First-principles data

Compound & System & Method & Remark & Average interatomic distance in the bonds that stretch [Å] & Bond-projected interatomic force constant in Cartesian coordinates [eV/Å²] & d(H···Cl/O) [Å] \\
\hline
amorphous SiO2 with 4.1 OH per nm² & band of the O-H stretch of hydrogen-bonded OH bonded to Si (2 modes per cell) at the reacting site before the step O-H* + O-MoOCl3* → (O)2MoOCl2* + HCl (earlier: MoOCl4 binds at O-H and loses Cl as HCl), 1.5 nm² cell & r2SCAN+rVV10 & one small patch, and a learned potential made the glass & 0.970 & 45.2 & 2.05 \\